Simulation summary

Within r2SCAN+rVV10, Nb2WMoS8 (space group Pmm2) (under biaxial strain of +3% in the (010) plane, other dimensions fixed) is found to have a density of states within about 0.4 eV of the Fermi energy of 0.391 states/eV per atom, a strain energy of 28.87 meV/atom and an avg. in-plane stress (+ = tension) of 7.622 GPa.